DFT results

Calculations on Rh2PdZn3 [No. 123] with r²SCAN yield a V/N of 13.5 Å³/atom. With GGA-PBEsol, we obtain for BaB2GeO6 [No. 148] a V/N of 11.7 Å³/atom.